[r2SCAN with HSE06 band edges] Ag3AsS4 in Pmn2_1, Si(As): transition level above valence band (0/-1) = 0.12 eV, transition level below conduction band (0/-1) = 1.44 eV
[r2SCAN with HSE06 band edges] chalcopyrite InGaP2 in I-42d, P vacancy, in the growth that favours it most: formation energy with Fermi level in mid gap = 2.12 eV
[r2SCAN with HSE06 band edges] CuAlTeS in Cc, S(Te), in the growth that favours it most: formation energy with Fermi level at valence band top (charge 0) = 0.21 eV, formation energy with Fermi level at valence band top (charge -1) = 2.69 eV, formation energy with Fermi level at valence band top (charge -2) = 4.94 eV, formation energy with Fermi level at valence band top (charge -3) = 8.16 eV
[r²SCAN] MgGa2SiN4(110) surface in I-42m, N-terminated, with 2 Ga beneath and, on the other side, MgSiN2-terminated, with N beneath: mean surface energy = 2.14 J/m², filled surface states above valence top = 0.45 eV, empty surface states below conduction bottom = 0.33 eV, mean tensile surface stress averaged over directions = -0.3 N/m